When an In atom (bonded to 5 O; 3.02 Å from the defect) at interstitial H (charge -1; as a hydroxyl; nearest metals In at 2.5 Å, Zn at 2.5 Å, In at 2.6 Å, In at 2.7 Å and In at 3.0 Å) in amorphous InZnO_x (In/Zn = 2/1) is calculated with r²SCAN (remark: not checked against measurements; a learned potential made the glass; it may ionize in a larger cell; metals trap two of the electrons, and in HSE06 such forms are almost never as stable as charge +1; without the cell's charged background, about 0.2 eV higher per unit of positive charge; with the core hole its sign may differ), the initial-state chemical shift of the In 1s binding energy from its mean in the defect-free film is 0.07 eV and the initial-state indium 1s core-electron binding energy minus that of the same atom without the defect is -0.09 eV.